Task: estimate the r²SCAN result for tetragonal BaPt2Cd2 (space group I4/mmm) (at 3 GPa).
Answer: lowest ω_opt(Γ) (< 0 if imaginary) 69.80 1/cm